DFT results

When monoclinic Cu$_{2}$CdSiTe$_{2}$S$_{2}$ (No. 5) is calculated with r2SCAN+rVV10 with the gap of HSE06, with independent particles, the maximum refractive index over all polarization directions at a wavelength of 1550 nm is 2.94.